Simulation summary

OH-terminated α-cristobalite SiO2(101) with 4.9 OH nm⁻² as single silanols, reaction O-AlMe2* + AcOH → O-AlMe(OAc)* + CH4 (co-reactant's ligand exchange; following O-H* + AlMe3 → O-AlMe2* + CH4; the grafted Al is bonded to one O and one OH of the surface), simulation cell of area 1.63 nm² by r²SCAN+rVV10 (remark: charges from the smooth valence density) → Bader charge QB (reacting Al, TS) 2.39 e, Bader charge QB (reacting C, TS) -0.69 e, Bader charge QB (reacting H, TS) 0.51 e
RuAl(110) with 4.0 F per nm² on its terrace, etch step *RuF2 + *F → RuF3(g) (the Ru is an adatom, and takes F from the terrace), 1.00 nm² cell by r²SCAN+rVV10 (remark: r2SCAN+rVV10's magnetism here may be an artefact) → TS Bader partial charge on the reacting Al atom 1.95 e, TS Bader partial charge on the reacting F atom -0.70 e